First-principles data

7.6×10²⁰ cm⁻³ As-doped SiC (polytype 3C, F-43m, Si-site dopant fraction 1.56%), neutral dopants on a regular lattice, r2SCAN cell of the dopant-free crystal, SOC off by HSE06 on r2SCAN geometries (remark: not checked against measurements) -> Fermi level above the conduction band edge (undoped host with as many electrons in rigid bands) 0.431 eV, density of states at the Fermi level (undoped host with as many electrons in rigid bands) 2.8e+21 per eV per cm³
cleavage of the Si–N bond of the silicon nitride cluster model Si(NH2)3-N(SiH3)2 by H3PO4 in aqueous solution, explicit solvation by 3 further H2O, 1 mol dm⁻³ etchant, associative mechanism as an alternative to the lowest route found by ωB97M-V/SMD//B3LYP-D4 (remark: this method missed its lab check; rough, as a constrained structure stands in for a saddle; ωB97M-V's Si-N barriers are far below those from measured etch rates) -> Gibbs energy barrier at 25 °C (largest rise from the reactants or any minimum reached first) 73.1 kJ/mol